First-principles data

[harmonic transition-state theory on RPBE//rev-vdW-DF2] reaction CH3NC(CH2)O* + O* → CH3NC(CH)O* + OH* on the Ru(10-11) surface: log10 of the forward rate constant in s⁻¹ (200 °C, per site at unit coverages) = 0.7, log10 of the forward rate constant in s⁻¹ (300 °C, per site at unit coverages) = 2.9, log10 of the forward rate constant in s⁻¹ (400 °C, per site at unit coverages) = 4.5, log10 of the backward rate constant in s⁻¹ (300 °C, per site at unit coverages) = 5.3